DFT results

Calculations on MoOCl4 adsorbed on a full inhibitor layer of pyridine (bound by pyridine → C5H4N* + ½ H2; 4.5 per nm²), less one molecule per cell, on bare TiN(100) slab (slab cell with a surface area of 1.78 nm²) with optB88-vdW//r²SCAN+rVV10 (remark: not checked against measurements) yield a molecular adsorption energy (negative if bound) of -2.81 eV.

With DFT (PBEsol), we obtain for migration of the rhodium vacancy along the Σ3 (112)/[1-10] symmetrical tilt boundary in RhAl with the CsCl structure (remark: not checked against measurements) a segregation energy of the defect from the RhAl lattice interior (negative = trapped at the boundary) of -0.13 eV.

Calculations on gas-phase negative ion formation via e⁻ + GaH2(AsH3) → GaH(AsH3) + H⁻ with B2GP-PLYP-D3(BJ)//ωB97X-D3(BJ) (remark: not checked against measurements) yield a thermochemical reaction threshold ΔE(0 K) of 1.29 eV.

Calculations on a C atom (bonded to 3 H and C; one of 2 alike) of intact adsorbed iPrOH on clean amorphous InGaZnO4 surface (coverage 0.86 × 10¹⁴ cm⁻²) with HSE06 ΔSCF on r²SCAN+rVV10 geometries (remark: not checked against measurements; one small patch, and a learned potential made the glass) yield a core-level C 1s binding-energy shift (relative to C bonded to 3 H and C in gaseous iPrOH) of -0.05 eV.

Calculations on a free-standing [001] nanowire (d = 0.55 nm) of orthorhombic titanium monosilicide (TiSi) (Pnma) (periodic Ti4Si4 cell of 8 atoms, current parallel to the wire, at 300 K) with PBEsol on rescaled r²SCAN geometries (remark: not checked against measurements; a lower magnetic state may have been missed; the density wasn't fully converged) yield a conductance in the ballistic limit of 0.895 G₀, an area-normalized ballistic conductance of 0.296 ×10¹⁵ S/m², a ballistic conductance per unit area normalised by its bulk value of 1.21, an electrical conductivity normalized to the bulk value for the same constant relaxation time of 0.555 and a relative contribution of the majority spin channel to the total ballistic conductance of 58 %.

Calculations on B at the Hf position in monoclinic hafnium(IV) oxide (μ_tot(q = +1) = 2 μB, μ_tot(q = 0) = 1 μB) with HISS (remark: it has rearranged away from the named sites; the same atoms are lower as another defect; such values missed their lab check) yield an E_rel (q = +1, from the q = 0 geometry) of 1.37 eV, an electron–phonon coupling strength (Huang–Rhys factor) in charge state +1, from the geometry of charge state 0 of 44, an effective phonon frequency ħΩ for charge state +1 in the +1/0 configuration coordinate diagram of 27 meV, an E_rel (q = 0, from the q = +1 geometry) of 1.49 eV, an electron–phonon coupling strength (Huang–Rhys factor) in charge state 0, from the geometry of charge state +1 of 45 and an effective phonon frequency ħΩ for charge state 0 in the +1/0 configuration coordinate diagram of 29 meV.

Calculations on perovskite-phase CaTiO3 ((001)-oriented film under +1% biaxial strain, space group P1) with DFT (PBEsol) (remark: not checked against measurements) yield a theoretical band gap Eg of 2.56 eV.

With B3LYP-D4/C-PCM, we obtain for the third transition state in the aqueous cleavage of the Si-Si bond of Si(OH)3-SiH3 (a cluster model of silicon) by water (3 further explicit waters, in pure water, associative path; at this point: 3 H transfers) a Si–Si_LG distance (LG: leaving group) of 4.087 Å and a modulus of the imaginary frequency ωi of 800 1/cm.

Calculations on the gas-phase dissociation In(NEtMe)3 → In(NEtMe)2 + NEtMe with ωB97M-V//ωB97X-D3(BJ) (remark: not checked against measurements) yield a BDE at 0 K of 2.37 eV.

Calculations on the reactant complex of the gas-phase ligand exchange SiH3N(CH3)2 + AlH(CH3)2 → SiH4 + Al(N(CH3)2)(CH3)2 (singlet) with PW6B95-D3(BJ)//ωB97X-D3(BJ) (remark: not checked against measurements) yield an enthalpy relative to the separated reactants at 298 K of -98.2 kJ mol⁻¹.

With transition-state theory on r²SCAN+rVV10, we obtain for the reaction NH2* + BuPO3H2 → O2P(OH)Bu* + NH3 (BuPO3H2 = butylphosphonic acid) on AlN(0001), with NH2 on three in four of the top Al atoms and NH3 on the rest (1.00 nm² cell, gas at 10 Pa) (remark: this method missed its lab check on sticking probabilities; a higher saddle may lie on the way; the polar slab has an unscreened field; with estimated vibrations) a log10(r_net / s⁻¹) per site at 150 °C, competing reactions neglected of -26.0, a log10(r_net / s⁻¹) per site at 250 °C, competing reactions neglected of -21.6, a log10(r_net / s⁻¹) per site at 350 °C, competing reactions neglected of -18.5 and a log10(r_net / s⁻¹) per site at 450 °C, competing reactions neglected of -16.3.

Calculations on vacancy-compensated Sc-doped Pca2₁ Hf0.5Zr0.5O2, Sc on 18.8% of cation sites and vacancies on 4.69% of O sites (no applied stress, one SQS realization with cell contents Hf13Zr13Sc6O61) with DFT (PBEsol) (remark: not checked against measurements; the polar phase is strongly distorted; a more distorted form of the stress-free polar phase is lower; uncertain, as one strain is very soft) yield a bulk modulus (Voigt–Reuss–Hill average) of 202 GPa and a Hill shear modulus, GH of 82 GPa.

Calculations on the gas-phase dissociative ionization e⁻ + MoEt → Mo⁺ + C2H5 + 2 e⁻ with CCSD(T)//ωB97X-D3(BJ) (remark: not checked against measurements) yield a thermochemical reaction threshold ΔE(0 K) of 8.94 eV.

Calculations on PdBi (P63/mmc) (r2SCAN structure) with r²SCAN + Boltzmann transport with a constant mean free path (remark: this method missed its lab check) yield an apparent carrier conc. n_Hall at 295 K (from magnitude of avg. RH) of 4.58 ×10²² cm⁻³ and a Hall mobility μH at 295 K per nanometer of mean free path of 1.30 cm² V⁻¹ s⁻¹.

Calculations on an In atom (neighbours O at 2.12, 2.14, 2.15, 2.22 and 2.34 Å; H at 1.80 Å; nearest metal Zn at 3.10 Å; 1.8 Å from the defect) at interstitial H (charge -1; as H on metal; nearest metals In at 1.8 Å, In at 2.2 Å, Ga at 2.9 Å, In at 3.0 Å and Zn at 3.7 Å) in In-Ga-Zn oxide (amorphous, 3:1:1 metal atomic ratio) with LAK ΔSCF on r²SCAN geometries (remark: not checked against measurements; a learned potential made the glass; usually not the lowest form at this charge; includes a lasting rearrangement of the glass; without the cell's charged background, about 0.2 eV higher per unit of positive charge) yield an EB(In 3d) − ⟨EB(In 3d, defect-free film)⟩ of -0.50 eV.

Calculations on the reaction [C5H9O2]* + Ru(tmm)(CO)3 → [C5H9O2]Ru(tmm)(CO)2* + CO (Ru(tmm)(CO)3 = tricarbonyl(trimethylenemethane)ruthenium) at a full inhibitor layer of pivalic acid (bound by tBuCOOH + OH* → C5H9O2* + H2O; 0.7 per nm²) on methylated amorphous SiO2 with 2.8 Si-CH3/nm² and 1.4 OH/nm² (model of SiOCH) (slab cell with a surface area of 1.45 nm²) with rev-vdW-DF2//r²SCAN+rVV10 (remark: not checked against measurements; one patch of a glass that a learned potential made; the slab may have a lower form) yield a ΔE_rxn (separated reactants → adsorbed products) of 1.48 eV and a net reaction energy with reactants and products at infinite separation of 1.48 eV.

With transition-state theory on r²SCAN+rVV10, we obtain for the reaction Hf(NMe2)4 → Hf(NMe2)3* + NMe2* (Hf(NMe2)4 = tetrakis(dimethylamido)hafnium) at a full inhibitor layer of aniline (bound by aniline → C6H6N* + H*; 4.5 per nm²) on clean (001) surface of C54-type TiSi2 (10 Pa gas pressure, 1.57 nm² cell) (remark: not checked against measurements; from a constrained structure, not a true saddle; other bonds change too; the slab has a lower form; with estimated vibrations) a log10 A (s⁻¹), reaction from the adsorbed state, 250 °C of 8.1 and a log10 of the surface reaction rate constant relative to the adsorbed state, k in s⁻¹, T = 250 °C of -37.4.

Calculations on Ag/Cl/Si(100)-(2×1) (single Ag adatom, one Cl per dimer atom) with DFT (PBEsol) (remark: the same calculation in r2SCAN+rVV10 missed its lab check on metal adatoms) yield an adatom binding energy relative to the free atom (negative = bound) of -1.609 eV.

With rev-vdW-DF2, we obtain for the (CH3)3CN-covered Mo/N-terminated β-Mo2N(001) surface (lateral cell area: 1.62 nm²) (remark: not checked against measurements) an adlayer energy of formation normalized per adsorbate, 0.6 adsorbates per nm², reference gases CH4, NH3 and H2 of 1.35 eV, an adlayer energy of formation normalized per adsorbate, 1.2 adsorbates per nm², reference gases CH4, NH3 and H2 of 1.36 eV, an adlayer energy of formation normalized per adsorbate, 1.9 adsorbates per nm², reference gases CH4, NH3 and H2 of 1.39 eV, an adlayer energy of formation normalized per adsorbate, 2.5 adsorbates per nm², reference gases CH4, NH3 and H2 of 1.62 eV, an adlayer energy of formation normalized per adsorbate, 3.1 adsorbates per nm², reference gases CH4, NH3 and H2 of 1.77 eV and an adlayer energy of formation normalized per adsorbate, 3.7 adsorbates per nm², reference gases CH4, NH3 and H2 of 1.86 eV.

With PBEsol + Boltzmann transport, we obtain for bcc Mo(111) roughened by 0.5 monolayer of its own atoms on random lattice sites (mean of 2 samples, 155 Å² surface cell) (remark: the same calculation in r2SCAN missed its lab check) a surface diffuseness 1 − p (0 = fully specular) of 0.854 and an excess resistivity × film thickness per surface, thick-film limit of 9.61 μΩ cm nm.

With RPBE, we obtain for fluorine interstitial impurity at the Σ3 (112)[1-10] symmetric tilt grain boundary of CsCl-type IrAl (solute coverage of one atom per 0.88 nm²) (remark: not checked against measurements) a solute-induced change in the work of separation per solute atom in the Rice-Wang model, lowest-energy site on either fracture surface (negative = embrittling) of -3.79 eV.

Calculations on gaseous Nb(O)Me3 (name: trimethyloxoniobium) with r²SCAN-D4//ωB97X-D3(BJ) (remark: not checked against measurements) yield a vertical ionization energy of 9.63 eV, an IE_ad of 9.05 eV, a VEA of 0.07 eV, an adiabatic electron affinity EA_ad of 0.50 eV and an anion VDE of 0.96 eV.

Calculations on a surface Ge atom (bonded to H and 2 Ge, and to Al of the adsorbate; 0.2 Å above the adsorbate-free surface's top heavy atom) beside reacted AlEt3 (split into C4H10Al (on Ge) and C2H5 (on Si)) on H-terminated Si0.5Ge0.5(100)-(2×1) (one H per dimer atom) (coverage 0.82 × 10¹⁴ cm⁻²) with PBEsol ΔSCF on r²SCAN+rVV10 geometries (remark: its lab check passed, but had no case like this; one random arrangement of the alloy; a 3p hole stands in for the 3d one; other products may be lower) yield a Ge 3d5/2 core ionization energy (relative to the vacuum level of the surface with no adsorbate, calibrated using one experimental peak) of 33.56 eV and a Ge 3d5/2 binding energy shift relative to the substrate peak of -0.13 eV.

Calculations on the elementary step Ir(CH2CHCH2)3* + O* → Ir(CH2CHCH2)2(CH2CCH2)* + OH* on Ir(111) with harmonic transition-state theory on r²SCAN+rVV10//rev-vdW-DF2 (remark: the same calculation in rev-vdW-DF2 missed its lab check on barriers; a lower path, on which other bonds change too, may exist) yield a log10 of the forward reaction rate per site in s⁻¹ at unit coverages and 200 °C of 1.1, a log10 of the forward reaction rate per site in s⁻¹ at unit coverages and 300 °C of 3.2, a log10 of the forward reaction rate per site in s⁻¹ at unit coverages and 400 °C of 4.7 and a log10 kb (s⁻¹ per site, unit coverages) at 300 °C of -21.6.